Compound; Space group; System; experiment; Theory; Result
Sb2S; P-3m1; -; -; vdW-DF-cx; volume 26 Å³ per atom
K2FeO4; Pnma; -; -; r²SCAN+U; bulk modulus 32 GPa
Rb3FeO3; C2/m; -; -; r2SCAN meta-GGA; "largest atomic moment 3.52 μB; magnetisation 0.00 T; lead of parallel spins over the best other order -84 meV per magnetic atom"
NaLaMgH6; P3; -; -; r2SCAN meta-GGA; "density 3.20 g/cm³; energy above competing phases 24 meV/atom; cohesive energy 2.75 eV/atom"
1T-PtS2; P-3m1; -; density 7.66 g/cm³ (298 K), cohesive energy 4.25 eV per atom (heats of formation); r²SCAN+rVV10; "density 7.68 g/cm³; energy above competing phases -98 meV/atom; cohesive energy 4.54 eV/atom"
In2SbP; I-42d; (110) surface; -; r²SCAN+rVV10; surface energy 0.7 J/m²
Y3CuSnSe7; P63; -; -; HSE06 hybrid DFT; calculated least direct gap 1.93 eV
Sr6Ga3O; Cmc21; -; -; r2SCAN meta-GGA; magnetic moment 0.0 μB per atom
Ba3Mo2O8; C2; -; -; r²SCAN+U; "density 5.53 g/cm³; energy above competing phases 73 meV/atom"
Ag2BeSiS4; Pc; -; -; HSE06 hybrid DFT; calculated band gap 3.5 eV
Zr3Co2Zn; P4/mmm; -; -; r2SCAN meta-GGA; formation energy -0.3 eV per atom
magnetoplumbite-type BaFe12O19; -; -; -; r²SCAN+U; calculated band gap 1.8 eV
MnNi3Ge2; P63/mmc; -; -; r²SCAN+DMFT at 600 K with a fixed double counting; magnetic ions' share of the states at the poorer edge of the gap by DMFT, taken as 0 if there is no gap or a wide band sets it 0.00 %
ZnAlSbTe; P3m1; (11-20) surface; -; r²SCAN+rVV10; surface energy 0.6 J/m²
NiAlTeO6; P1; -; -; r²SCAN+U; "largest atomic moment 1.18 μB; magnetisation 0.12 T; lead of parallel spins over the best other order 1 meV per magnetic atom"
SrAuIn3; I4mm; (110) surface; -; r2SCAN meta-GGA; work function 3.6 eV